{"compound": "K8LiAlP4", "space_group": "C2/m", "method": "PBE", "bulk modulus K [GPa]": 14}
{"compound": "silicon (Si)", "system": "(001) slab, H-capped slab of thickness 6.8 Å", "method": "LDA", "E_vac − E_VBM [eV]": 5.35}
{"compound": "titanium mononitride (TiN)", "system": "(001) slab, 4.2 Å thick film", "method": "r2SCAN", "DOS within ~0.2 eV of EF [states/eV per atom]": 0.525}
{"compound": "tungsten(VI) oxide (WO3)", "space_group": "Cmcm", "system": "neutral H(i), 32 atoms/cell", "method": "r2SCAN", "remark": "doubtful", "largest local spin magnetic moment μ_spin [μ_B]": 0.808}